- monoclinic Cd7S3SeTe3 (Cm, #8), antimony substituting for tellurium (site 1 of 3), substituted fraction x = 1/9: r2SCAN meta-GGA length of lattice vector a 7.562 Å, lattice parameter b 4.366 Å, lattice constant c 25.41 Å, avg. dopant–NN distance (4 neighbors) 2.747 Å, relative variation of the volume per atom -0.213 %